Simulation summary

According to r²SCAN, In2O3 (Ia-3) doped with scandium to 9.5×10²⁰ cm⁻³ (3.12% of the indium sites) (periodic array of neutral dopants, site beside 6 O, at the undoped r2SCAN lattice, site symmetry 2) (remark: not checked against measurements; another form is close in energy, and other methods may prefer it) has a dopant lattice expansion coefficient β = (Δa/a)/N of -0.84 Å³ and a calculated bandgap variation arising from impurity-induced lattice strain alone of 0.014 eV.

According to r²SCAN, Si3Ge (P-4m2) with a substitutional C concentration of 2.5×10²⁰/cm³ (0.694% of Si lattice sites) (ordered alloy, periodic array of neutral dopants, site beside 4 Si, at the undoped r2SCAN lattice, site symmetry -42m) (remark: not checked against measurements; another form is close in energy, and other methods may prefer it) has a dopant lattice expansion coefficient β = (Δa/a)/N of -8.39 Å³ and a calculated bandgap variation arising from impurity-induced lattice strain alone of -0.014 eV.